Compound & System & Functional & Remark & Infrared intensity (per cell, field normal to the surface) [km/mol] \\
\hline
low-cristobalite SiO$_2$(101) (single-silanol coverage: 4.9 nm⁻²) & band of the Si-O stretch of OH bonded to Hf and Si (mixed with the torsion of OH bonded to Si; 2 modes per cell) at the reacting site after the step O-HfCl3* + H2O → O-HfCl2(OH)* + HCl (earlier: HfCl4 binds at O-H and loses Cl as HCl), lateral cell size 1.6 nm² & rev-vdW-DF2 & not checked against measurements; the product may have lower forms & 44 \\